| formula | symmetry | case | method | remark | result |
|---|---|---|---|---|---|
| Au1 Mo1 V2 | P4/mmm, no. 123 | neutral vanadium on the Mo site, 32-atom supercell, elemental reference states | mBEEF | doubtful: it includes the strain energy of another functional's geometry | formation energy 0.05 eV |
| O4 Ta1 V1 | C2/m, no. 12 | neutral interstitial Ta (Ta_i), 36-atom supercell | r2SCAN+D3(BJ)-ATM | - | net spin moment of the cell 17 μB; largest spin moment on one atom 2.201 μB |
| C4 Nb1 Sc1 Ti2 | Imma, no. 74 | - | DFT-r2SCAN | - | calculated band gap 0.00 eV |
| Rh2 Ta1(010) slab | Cmmm, no. 65 | 17.9 Å slab | DFT-HSE06 | - | density of states within about 0.2 eV of the Fermi level 0.297 states/eV per atom |